Relaxed structures from a DFT study of these cases:
- N on O's site with added H near the interface of amorphous Al2O3 on amorphous In3GaZn2O8
- N on O's site near the interface of amorphous Al2O3 on amorphous In3GaZn2O8

They can include metastable forms and reference structures, such as a clean host or a free molecule. Learned potentials proposed many of the starting structures, and made any amorphous part.

A periodic cell (Al52Ga10HIn30NO157Zn20, charge +3, net moment 1 μB), relaxed in r2SCAN:
271
Lattice="11 0 0 0 11 0 0 0 26.1985" pbc="T T T"
O 7.572 9.448 0.327
O 0.332 10.05 0.258
In 8.295 3.428 0.478
In 2.598 3.78 0.649
O 5.613 7.162 0.699
Zn 6.874 0.186 0.814
Zn 3.589 0.344 0.758
O 9.253 5.109 1.1
Ga 5.804 5.27 1.065
In 3.528 7.458 1.117
In 9.432 9.114 1.149
O 6.046 3.173 1.211
O 1.37 7.712 1.199
O 3.921 5.223 1.441
In 0.104 6.034 1.379
Zn 0.125 2.422 1.636
O 3.32 9.689 1.768
O 3.378 2.031 1.921
O 9.27 2.205 1.854
Zn 1.383 9.693 1.961
O 1.097 4.005 2.265
O 5.923 0.078 2.525
O 9.523 7.46 2.454
O 0.922 0.786 2.625
In 5.417 2.099 2.843
O 6.585 5.617 2.826
Zn 8.525 5.697 2.782
O 8.964 10.473 2.757
O 4.055 7.29 3.195
Ga 2.445 1.506 3.446
Zn 4.234 5.201 3.406
In 4.428 9.506 3.536
Ga 10.448 0.096 3.629
Zn 9.056 2.641 3.694
O 0.654 6.517 3.718
O 0.335 9.414 3.666
O 7.289 1.924 3.985
O 9.591 4.457 4.131
O 4.803 3.531 4.246
Ga 10.277 7.74 4.154
O 3.669 0.402 4.336
In 0.767 4.461 4.312
Zn 2.434 7.145 4.301
In 7.399 10.7 4.268
O 6.234 8.97 4.358
In 6.468 6.91 4.578
O 1.853 2.607 4.808
O 2.729 5.303 4.835
O 10.253 1.415 4.905
O 8.605 7.103 5.039
O 3.103 8.736 5.26
Zn 1.34 9.473 5.321
In 6.535 2.791 5.696
O 6.927 4.895 5.743
O 8.936 10.152 5.771
O 10.946 8.096 5.95
In 3.369 3.78 5.986
Zn 4.504 0.449 6.082
In 8.999 4.994 6.084
O 6.56 0.524 6.168
Zn 1.155 1.57 6.321
O 5.319 6.959 6.341
O 4.715 2.338 6.623
O 0.194 4.686 6.571
In 9.36 0.881 6.835
O 8.41 2.859 6.833
O 1.204 10.642 6.814
In 8.889 8.372 6.902
Zn 0.448 6.546 7.031
In 4.021 8.309 7.145
Zn 5.904 5.432 7.32
O 2.233 2.812 7.533
O 9.375 6.398 7.628
O 4.425 10.371 7.715
O 1.886 7.635 7.832
O 10.959 1.678 7.979
O 4.186 4.716 8.015
O 7.163 8.831 8.047
Ga 0.896 9.253 8.007
In 6.568 10.85 8.219
In 0.465 3.675 8.492
In 4.084 2.583 8.607
O 10.195 8.966 8.634
O 8.533 0.645 8.877
In 7.842 2.806 8.87
O 6.831 4.771 8.945
O 5.996 1.76 9.044
Zn 1.32 0.754 9.093
Zn 8.492 5.771 9.205
O 4.294 8.095 9.267
O 9.522 4.039 9.532
O 1.752 9.825 9.561
Zn 2.224 7.538 9.794
O 3.075 1.241 9.897
In 6.464 8.224 9.885
In 3.826 10.202 9.9
In 4.657 5.309 9.965
O 1.659 4.1 10.131
Ga 10.086 8.187 10.321
O 8.437 7.298 10.422
O 5.965 10.234 10.435
O 4.45 3.349 10.668
O 0.486 7.068 10.687
O 0.308 1.381 10.761
In 9.269 0.515 11.027
Zn 5.921 2.084 11.001
O 5.894 6.55 11.027
O 7.886 2.137 11.087
O 3.114 6.359 11.085
Ga 2.629 2.894 11.2
In 9.036 3.779 11.593
O 9.787 9.568 11.587
N 1.181 1.636 11.754
In 1.332 5.446 11.888
O 3.734 9.589 12.03
Zn 7.648 6.773 12.221
In 4.446 7.451 12.308
O 10.797 4.021 12.422
O 7.657 4.87 12.581
Zn 5.628 10.229 12.598
H 4.246 1.34 12.71
O 5.211 1.27 12.714
O 2.704 3.937 12.747
O 6.273 8.391 12.758
O 9.753 0.986 13.153
Ga 9.894 9.025 13.387
Ga 0.541 1.283 13.513
O 8.694 7.639 13.609
In 2.422 9.351 13.641
O 0.567 8.358 13.784
O 3.345 7.451 13.99
O 0.886 5.634 14.058
O 5.56 3.89 14.169
Al 10.891 4.208 14.179
Al 7.425 4.305 14.247
Ga 5.869 2.093 14.348
Zn 3.681 4.411 14.3
O 7.653 2.48 14.411
O 1.435 10.996 14.443
O 0.712 2.72 14.625
O 6.283 10.516 14.575
In 7.093 8.532 14.695
O 9.305 4.572 14.844
O 9.377 9.926 14.939
Al 0.656 7.066 15.005
In 8.991 1.044 15.219
O 7.169 5.717 15.362
O 3.02 9.349 15.689
O 5.112 1.541 15.937
O 3.956 5.721 15.871
Al 8.884 5.947 15.928
O 10.13 7.228 15.923
Al 3.572 7.593 15.876
O 5.537 7.666 15.957
O 2.898 3.484 16.182
O 1.853 6.879 16.241
Al 1.8 10.509 16.242
Al 6.02 0.021 16.268
Al 1.103 2.591 16.403
Al 5.666 5.828 16.402
Al 9.716 8.931 16.416
O 10.26 2.031 16.642
Al 2.243 5.151 16.66
O 7.999 8.476 16.682
O 7.679 0.405 16.772
O 0.522 4.279 16.825
O 1.953 1.129 16.862
O 0.28 9.699 16.915
Al 4.411 2.869 16.969
O 5.654 4.144 17.198
Al 9.7 3.533 17.435
O 5.415 9.813 17.383
O 8.806 5.1 17.47
Al 6.446 8.236 17.532
O 7.956 2.85 17.862
O 3.798 7.721 17.873
O 6.538 6.373 17.976
Al 7.185 4.431 18.117
O 2.554 10.255 18.192
Al 7.822 1.192 18.361
O 2.447 5.25 18.415
Al 4.027 9.376 18.38
O 4.114 2.03 18.463
Al 2.459 1.121 18.721
Al 0.807 9.604 18.663
O 1.347 2.577 18.801
Al 2.649 6.913 18.949
O 6.381 0.578 19.184
O 10.131 3.476 19.203
Al 1.092 4.338 19.214
O 1.285 7.982 19.162
O 10.103 9.078 19.232
O 9.269 0.848 19.346
O 6.741 8.524 19.273
O 0 5.719 19.475
O 0.752 0.197 19.553
Al 10.818 1.831 19.561
Al 7.157 6.789 19.71
O 7.448 4.748 19.872
Al 10.624 7.423 19.915
Al 5.002 1.552 19.985
Al 9.376 5.028 19.995
O 8.88 6.803 20.02
O 4.466 9.36 20.162
Al 6.317 9.989 20.325
Al 9.427 10.323 20.261
O 3.283 0.883 20.419
O 3.381 6.747 20.544
O 1.832 4.278 20.937
O 5.884 6.392 20.904
O 5.857 2.842 20.98
O 7.923 10.197 21.081
O 0.4 1.888 21.286
Al 4.772 7.765 21.302
O 5.508 0.377 21.416
Al 6.085 4.642 21.355
Al 0.916 0.17 21.467
Al 3.748 10.491 21.505
O 0.105 7.421 21.634
O 2.042 9.806 21.572
O 9.78 4.635 21.671
Al 2.912 5.493 21.688
O 10.373 10.376 21.733
O 6.107 8.8 21.989
Al 1.345 3.058 22.127
Al 6.462 1.687 22.307
O 4.33 4.579 22.262
Al 1.656 8.134 22.414
Al 0.063 5.745 22.558
O 3.582 8.217 22.608
O 8.131 2.261 22.707
Al 7.519 9.55 22.676
O 1.833 6.286 22.829
O 7.144 4.833 22.858
O 2.74 2.388 23.044
Al 8.766 4.038 23.002
O 0.598 4.018 23.346
O 3.94 10.876 23.331
O 0.969 0.399 23.445
Al 10.413 9.978 23.439
O 8.942 8.875 23.503
O 7.014 0.066 23.598
Al 4.119 3.38 23.552
O 5.567 2.364 23.721
O 9.822 5.872 23.839
Al 2.605 0.825 23.899
O 0.702 8.783 23.893
O 4.98 6.414 24.187
Al 4.125 7.892 24.236
Al 8.478 1.433 24.272
Al 6.533 5.734 24.278
Al 5.386 10.784 24.366
Al 9.235 7.365 24.468
O 9.794 0.282 24.594
O 9.294 3.335 24.635
O 7.542 7.083 24.892
O 5.378 9.08 24.854
Al 0.026 3.837 24.975
O 4.012 3.373 25.34
Al 0.478 0.59 25.379
O 2.804 8.055 25.382
O 2.299 0.6 25.579
Al 5.697 2.588 25.627
O 6.596 4.561 25.614
O 7.456 1.739 25.712
Al 1.006 8.392 25.651
O 5.18 0.742 25.863
O 0.403 2.312 25.883
O 10.254 7.733 25.872
Al 6.55 8.195 25.86
O 1.009 4.936 25.964

A periodic cell (Al52Ga10HIn30NO157Zn20, charge +2), relaxed in r2SCAN:
271
Lattice="11 0 0 0 11 0 0 0 26.1985" pbc="T T T"
O 0.3 10.079 0.234
O 7.54 9.473 0.274
In 8.222 3.479 0.455
O 5.532 7.165 0.625
In 2.564 3.747 0.684
Zn 6.899 0.227 0.814
Zn 3.562 0.357 0.782
O 9.257 5.141 0.979
Ga 5.736 5.281 1.053
In 3.461 7.46 1.1
In 9.398 9.117 1.111
O 5.989 3.171 1.182
O 1.318 7.752 1.155
O 3.869 5.216 1.445
In 0.102 6.037 1.389
Zn 0.056 2.381 1.655
O 3.28 9.684 1.738
O 9.187 2.203 1.756
O 3.309 2.021 1.955
Zn 1.347 9.734 1.962
O 1.067 3.93 2.273
O 9.492 7.459 2.386
O 5.874 0.09 2.464
O 0.889 0.785 2.644
O 6.578 5.636 2.738
Zn 8.515 5.681 2.695
O 8.904 10.492 2.663
In 5.346 2.101 2.83
O 4.003 7.281 3.146
Zn 4.194 5.2 3.439
Ga 2.385 1.514 3.53
In 4.376 9.48 3.52
Ga 10.363 0.081 3.615
Zn 8.927 2.684 3.591
O 0.641 6.487 3.571
O 0.284 9.419 3.634
O 7.195 1.938 3.959
O 9.51 4.482 3.994
Ga 10.276 7.709 4.085
O 4.757 3.529 4.247
In 7.341 10.712 4.204
O 3.648 0.38 4.313
In 0.716 4.428 4.296
Zn 2.378 7.123 4.256
O 6.221 8.955 4.253
In 6.527 6.91 4.512
O 10.087 1.497 4.724
O 2.703 5.292 4.824
O 1.825 2.556 4.961
O 8.632 7.134 4.989
O 3.041 8.718 5.193
Zn 1.276 9.483 5.328
O 6.966 4.941 5.625
O 8.953 10.19 5.647
In 6.394 2.845 5.652
O 10.982 8.05 5.855
In 9.052 4.972 6.029
Zn 4.418 0.433 6.092
O 6.469 0.51 6.09
In 3.2 3.851 6.152
O 5.258 6.902 6.175
O 0.2 4.777 6.307
In 9.259 1.003 6.641
Zn 1.265 1.593 6.617
O 4.56 2.329 6.608
O 8.246 2.923 6.788
In 9.021 8.396 6.822
O 1.345 10.648 6.818
Zn 0.492 6.526 7.016
In 3.988 8.212 7.041
Zn 5.971 5.471 7.208
O 9.447 6.398 7.592
O 4.429 10.234 7.677
O 10.749 1.825 7.75
O 1.913 7.708 7.841
O 2.208 2.808 7.916
O 4.235 4.744 7.935
O 7.268 8.766 7.895
Ga 1.031 9.431 8.125
In 6.587 10.787 8.098
O 10.324 8.976 8.608
O 8.475 0.63 8.691
In 4.15 2.632 8.662
O 6.031 1.766 8.937
In 7.821 2.847 8.852
O 6.883 4.9 8.864
O 4.522 7.809 9.122
Zn 8.663 5.723 9.18
In 0.428 2.981 9.254
O 9.503 3.991 9.715
In 4.798 5.499 9.828
Zn 2.21 7.433 9.768
In 6.681 8.097 9.754
O 1.932 9.654 9.758
In 4.067 9.911 9.834
O 3.891 1.027 10.174
O 6.184 10.085 10.243
Ga 10.172 8.17 10.287
O 8.563 7.248 10.424
O 1.605 4.053 10.546
O 4.588 3.547 10.627
In 9.123 0.416 10.716
O 0.514 7.003 10.695
O 10.955 1.465 10.841
Zn 1.31 0.037 10.957
Zn 5.835 1.822 10.953
O 7.833 2.096 11.004
O 3.177 6.364 11.074
O 6.052 6.555 11.099
N 2.905 1.298 11.21
O 9.997 9.637 11.396
Ga 2.975 3.213 11.494
In 8.949 3.661 11.736
H 3.344 0.912 12.048
In 1.358 5.569 12.014
O 3.855 9.487 11.963
Zn 7.814 6.884 12.296
In 4.552 7.431 12.315
O 5.4 1.162 12.699
Zn 5.666 10.263 12.707
O 10.632 3.42 12.803
O 1.31 0.077 12.943
O 7.972 5.01 12.879
O 6.292 8.428 12.868
Ga 0.163 1.565 13.001
O 2.701 4.153 13.018
O 9.585 0.53 13.16
Ga 9.996 9.526 13.355
O 8.83 8.026 13.507
In 2.413 9.416 13.525
O 0.428 5.658 13.883
O 3.333 7.483 13.926
O 0.556 8.517 13.85
Ga 6.006 1.943 14.225
O 5.726 3.807 14.222
O 7.799 2.43 14.441
Al 7.515 4.249 14.424
Zn 3.915 4.336 14.42
Al 10.941 4.045 14.535
O 0.625 2.336 14.681
In 7.23 8.589 14.725
O 6.406 10.519 14.694
Al 0.556 7.087 14.889
O 9.539 9.977 15.179
In 9.104 1.012 15.312
O 9.316 4.346 15.367
O 7.236 5.713 15.491
O 3 9.417 15.571
Al 3.566 7.593 15.765
O 5.259 1.562 15.942
O 4.008 5.744 15.87
O 1.857 6.834 16.03
O 10.146 7.184 15.984
O 5.571 7.688 15.973
O 3.018 3.43 16.182
Al 8.886 5.963 16.164
Al 6.097 0.044 16.339
O 0.676 4.28 16.318
Al 1.16 2.483 16.415
Al 2.307 5.131 16.546
Al 5.688 5.877 16.454
Al 9.793 8.883 16.518
Al 1.947 10.315 16.588
O 2.021 1.01 16.816
O 10.312 2.005 16.848
O 8.07 8.39 16.758
O 7.748 0.386 16.875
Al 4.508 2.828 16.961
O 0.384 9.588 17.054
Al 9.534 3.525 17.331
O 5.635 4.188 17.262
O 5.43 9.812 17.412
Al 6.484 8.254 17.54
O 8.801 5.168 17.736
O 3.71 7.731 17.818
O 7.888 2.88 17.873
O 6.507 6.402 18.045
Al 7.12 4.463 18.213
O 2.331 5.268 18.32
O 2.62 10.207 18.283
Al 7.811 1.216 18.414
Al 4.096 9.316 18.435
O 4.142 2.007 18.462
O 1.378 2.624 18.625
Al 2.491 1.146 18.734
Al 0.801 9.594 18.82
Al 2.607 6.897 18.926
O 10.186 3.524 19.091
O 6.373 0.588 19.216
Al 1.067 4.349 19.241
O 1.27 7.971 19.248
O 6.72 8.554 19.296
O 10.091 9.114 19.309
O 9.256 0.894 19.392
Al 10.819 1.855 19.42
O 0.784 0.26 19.496
O 0 5.755 19.496
Al 7.13 6.83 19.763
O 7.407 4.745 19.943
Al 9.352 5.049 19.906
Al 4.995 1.557 20.014
O 8.852 6.828 20.03
Al 10.583 7.437 19.967
O 4.451 9.348 20.196
Al 9.381 10.374 20.302
O 3.259 0.911 20.431
Al 6.292 10.003 20.366
O 3.39 6.724 20.5
O 1.839 4.273 20.909
O 5.867 6.407 20.939
O 5.841 2.837 20.997
O 7.89 10.226 21.118
O 0.408 1.959 21.174
Al 4.749 7.763 21.329
O 5.467 0.375 21.424
Al 6.069 4.642 21.376
Al 0.901 0.252 21.474
O 1.985 9.835 21.515
Al 3.706 10.497 21.518
O 9.766 4.648 21.604
Al 2.9 5.502 21.667
O 0.03 7.469 21.677
O 10.36 10.454 21.733
O 6.087 8.802 21.999
Al 1.309 3.084 22.12
O 4.309 4.588 22.243
Al 6.449 1.675 22.342
Al 1.61 8.175 22.406
Al 0.014 5.764 22.532
O 3.528 8.258 22.583
O 8.114 2.289 22.696
Al 7.471 9.575 22.711
O 1.793 6.306 22.77
O 7.123 4.851 22.863
O 2.716 2.443 23.031
Al 8.764 4.101 22.979
O 0.552 4.048 23.334
O 3.891 10.9 23.325
O 0.967 0.498 23.388
Al 10.371 10.01 23.429
O 8.916 8.903 23.486
O 6.942 0.089 23.579
Al 4.096 3.416 23.555
O 5.529 2.389 23.716
O 9.73 5.874 23.777
Al 2.59 0.889 23.901
O 0.696 8.864 23.871
O 4.94 6.438 24.083
Al 4.082 7.91 24.218
Al 8.523 1.548 24.282
Al 6.489 5.763 24.264
Al 9.182 7.377 24.441
Al 5.336 10.803 24.371
O 9.788 0.328 24.567
O 9.287 3.346 24.608
O 5.33 9.096 24.829
O 7.488 7.12 24.861
Al 0.014 3.849 24.991
O 3.966 3.381 25.336
O 2.756 8.049 25.343
Al 0.463 0.611 25.384
O 2.277 0.611 25.568
Al 5.649 2.583 25.621
O 6.54 4.597 25.598
Al 0.97 8.428 25.633
O 7.421 1.77 25.671
O 10.225 7.769 25.8
Al 6.5 8.223 25.849
O 5.134 0.762 25.854
O 0.389 2.326 25.881
O 1.006 4.944 25.966

A periodic cell (Al52Ga10HIn30NO157Zn20, charge +2), relaxed in r2SCAN:
271
Lattice="11 0 0 0 11 0 0 0 26.1985" pbc="T T T"
O 0.312 10.05 0.249
O 7.536 9.46 0.3
In 8.231 3.461 0.495
In 2.566 3.755 0.68
O 5.556 7.16 0.681
Zn 3.571 0.346 0.803
Zn 6.883 0.202 0.854
O 9.244 5.118 1.088
Ga 5.747 5.269 1.08
In 3.479 7.462 1.129
In 9.393 9.101 1.138
O 5.986 3.17 1.206
O 1.325 7.711 1.19
O 3.868 5.224 1.444
In 0.102 6.007 1.454
Zn 0.067 2.434 1.659
O 9.211 2.222 1.828
O 3.279 9.676 1.774
O 3.308 2.04 1.94
Zn 1.344 9.7 1.97
O 1.069 3.979 2.318
O 9.46 7.455 2.435
O 5.851 0.103 2.507
O 0.873 0.791 2.603
O 8.876 10.5 2.672
O 6.547 5.613 2.806
Zn 8.48 5.698 2.772
In 5.342 2.119 2.863
O 3.98 7.274 3.2
Zn 4.144 5.21 3.426
Ga 2.346 1.548 3.485
Ga 10.365 0.098 3.568
O 0.239 9.413 3.616
In 4.348 9.508 3.576
Zn 8.962 2.691 3.666
O 0.595 6.492 3.676
O 7.207 1.973 3.958
O 9.536 4.491 4.128
Ga 10.199 7.715 4.138
In 7.329 10.711 4.232
O 3.581 0.421 4.313
O 4.718 3.553 4.254
Zn 2.356 7.147 4.313
O 6.189 8.948 4.278
In 0.708 4.44 4.385
In 6.413 6.9 4.578
O 10.127 1.459 4.76
O 1.796 2.591 4.909
O 2.658 5.318 4.876
O 8.532 7.104 5.031
O 3.009 8.755 5.247
Zn 1.226 9.437 5.307
In 6.485 2.799 5.71
O 8.854 10.178 5.722
O 6.856 4.922 5.753
O 10.871 8.067 5.888
O 6.371 0.501 6.017
Zn 4.362 0.554 6.069
In 3.348 3.846 6.062
In 8.94 5.036 6.091
O 5.192 6.956 6.294
Zn 1.347 1.538 6.565
O 0.165 4.767 6.569
In 9.515 0.922 6.719
O 4.673 2.409 6.687
O 0.896 10.673 6.691
O 8.402 2.891 6.767
In 8.865 8.43 6.916
Zn 0.392 6.641 7.103
In 3.958 8.32 7.159
Zn 5.829 5.484 7.335
O 2.265 2.877 7.617
O 9.349 6.449 7.626
O 4.284 10.39 7.643
O 1.839 7.797 7.868
In 6.481 10.823 8.033
O 10.964 1.751 8.068
O 7.12 8.797 8.083
Ga 0.903 9.467 8.111
O 4.184 4.789 8.168
O 8.465 0.575 8.537
In 0.429 3.779 8.5
O 10.201 9.019 8.654
In 4.061 2.687 8.767
In 7.816 2.83 8.804
O 6.008 1.766 8.875
O 6.839 4.822 8.912
Zn 8.491 5.803 9.228
O 4.266 8.146 9.305
O 9.47 4.077 9.501
Zn 1.26 1.159 9.641
O 1.676 10.207 9.567
Zn 2.382 7.281 9.743
In 3.781 10.228 9.842
O 3.195 1.324 10.144
O 1.618 4.065 10.098
In 4.956 5.202 10.131
In 6.575 8.376 10.065
O 5.952 10.414 10.241
Ga 10.232 8.123 10.323
In 9.37 0.309 10.407
O 8.542 7.322 10.412
O 0.638 7.011 10.635
O 4.823 3.254 10.78
Zn 6.107 1.526 10.866
O 10.891 1.587 10.935
O 8.023 1.925 10.896
O 3.297 6.205 11.113
O 6.092 6.605 11.131
O 9.874 9.587 11.426
In 9.245 3.483 11.513
In 1.499 5.163 11.828
H 2.239 0.339 11.909
Ga 3.561 2.378 11.914
O 3.672 9.522 11.898
Zn 7.959 6.665 12.215
In 4.511 7.513 12.241
O 7.986 4.766 12.545
N 2.225 1.066 12.622
O 5.187 1.34 12.645
O 10.906 3.63 12.63
O 6.231 8.683 12.65
Ga 0.422 1.731 12.848
O 2.928 3.859 12.846
Zn 5.337 10.39 12.807
Ga 9.964 9.481 13.333
O 10.133 0.48 13.368
O 8.777 7.903 13.439
In 2.488 9.393 13.64
O 0.779 5.684 13.809
O 2.598 0.445 13.87
O 0.578 8.618 13.883
O 3.448 7.53 13.961
Ga 5.996 1.977 14.229
O 5.771 3.824 14.165
Al 7.604 4.217 14.208
O 7.826 2.356 14.333
Zn 3.929 4.378 14.333
Al 0.041 4.16 14.437
O 0.66 2.467 14.6
In 7.19 8.625 14.587
O 6.284 10.554 14.631
Al 0.67 7.095 14.834
O 9.36 4.49 14.946
O 9.278 9.88 15.073
In 9.21 1.012 15.244
O 7.25 5.696 15.311
O 3.025 9.363 15.708
O 4.034 5.715 15.828
Al 3.622 7.587 15.807
O 5.267 1.58 15.938
O 10.191 7.167 15.855
O 5.599 7.673 15.92
Al 8.925 5.918 15.957
O 1.905 6.861 16.061
O 3 3.429 16.184
Al 6.099 0.051 16.309
Al 1.192 2.535 16.292
O 0.672 4.331 16.299
Al 5.752 5.834 16.338
Al 9.757 8.837 16.403
Al 2.315 5.14 16.537
Al 1.929 10.363 16.564
O 8.071 8.325 16.704
O 7.764 0.387 16.816
O 10.33 2.046 16.774
O 1.966 1.057 16.866
Al 4.504 2.837 16.948
O 0.313 9.645 16.991
O 5.672 4.168 17.195
O 5.452 9.804 17.383
Al 9.538 3.437 17.475
O 8.813 5.072 17.515
Al 6.5 8.223 17.492
O 3.785 7.704 17.845
O 7.882 2.83 17.926
O 6.553 6.359 17.977
Al 7.15 4.457 18.148
O 2.365 5.257 18.325
O 2.597 10.21 18.273
Al 7.821 1.153 18.392
Al 4.096 9.33 18.396
O 4.15 2.016 18.46
Al 2.485 1.161 18.742
O 1.369 2.621 18.759
Al 0.775 9.585 18.77
Al 2.637 6.894 18.916
O 6.38 0.547 19.206
O 10.137 3.479 19.179
O 1.271 7.953 19.181
Al 1.129 4.346 19.278
O 6.732 8.518 19.264
O 10.107 9.084 19.33
O 9.273 0.858 19.386
O 0.778 0.225 19.546
Al 10.835 1.836 19.518
O 0.008 5.704 19.508
Al 7.149 6.794 19.71
O 7.441 4.742 19.898
Al 10.61 7.407 19.948
Al 5.016 1.544 20
Al 9.369 5.016 19.989
O 8.875 6.791 20.012
O 4.463 9.343 20.178
Al 6.309 9.97 20.341
Al 9.404 10.344 20.312
O 3.283 0.901 20.428
O 3.375 6.721 20.517
O 5.875 6.386 20.901
O 5.862 2.828 20.998
O 1.855 4.274 20.96
O 7.902 10.197 21.111
O 0.411 1.92 21.257
Al 4.759 7.753 21.305
O 5.491 0.364 21.425
Al 6.083 4.634 21.366
Al 0.91 0.205 21.5
Al 3.734 10.496 21.512
O 2.019 9.816 21.556
O 9.777 4.628 21.668
Al 2.917 5.506 21.706
O 0.076 7.426 21.662
O 10.363 10.421 21.763
O 6.097 8.78 21.992
Al 1.333 3.067 22.155
Al 6.456 1.665 22.343
O 4.328 4.58 22.263
Al 1.632 8.15 22.424
Al 0.041 5.749 22.574
O 3.555 8.211 22.597
O 8.12 2.273 22.727
Al 7.482 9.555 22.704
O 1.815 6.291 22.829
O 7.13 4.844 22.869
Al 8.759 4.069 23.018
O 2.733 2.408 23.056
O 3.916 10.878 23.334
O 0.974 0.44 23.438
O 0.577 4.03 23.369
O 8.918 8.885 23.505
Al 10.382 9.989 23.459
O 6.965 0.069 23.596
Al 4.111 3.396 23.568
O 5.547 2.37 23.733
O 9.762 5.869 23.821
Al 2.604 0.849 23.921
O 0.689 8.811 23.892
O 4.942 6.406 24.155
Al 4.089 7.884 24.238
Al 8.506 1.502 24.308
Al 6.499 5.741 24.285
Al 5.354 10.781 24.386
Al 9.191 7.368 24.468
O 9.79 0.306 24.6
O 9.285 3.335 24.646
O 5.339 9.073 24.845
O 7.497 7.1 24.884
Al 0.014 3.833 25.009
O 3.983 3.375 25.349
Al 0.476 0.591 25.404
O 2.766 8.044 25.374
O 2.292 0.597 25.593
Al 5.658 2.568 25.642
O 6.567 4.582 25.626
O 7.429 1.752 25.714
Al 0.97 8.392 25.657
O 10.217 7.753 25.845
O 5.146 0.741 25.872
O 0.397 2.312 25.899
Al 6.506 8.203 25.869
O 0.987 4.931 25.999
